a 6-atom Re cluster on Cu(100), lowest flat-lying form | r2SCAN+rVV10 | smallest Re-Re separation within the cluster 2.30 Å | shortest interatomic distance to Cu in the surface 2.50 Å | net Bader charge of the cluster 0.07 e | Hirshfeld-partitioned net spin moment on the supported cluster 0.3 μB | adhesion energy relative to the free cluster frozen in its supported geometry (positive = bound) 15.66 eV
a 3-atom Re cluster on monolayer MoSe2, lowest heaped or upright form | r2SCAN+rVV10 | smallest Re-Re separation within the cluster 2.27 Å | shortest interatomic distance to Se in the surface 2.36 Å | net Bader charge of the cluster 0.72 e | Hirshfeld-partitioned net spin moment on the supported cluster 0.5 μB | adhesion energy relative to the free cluster frozen in its supported geometry (positive = bound) 4.10 eV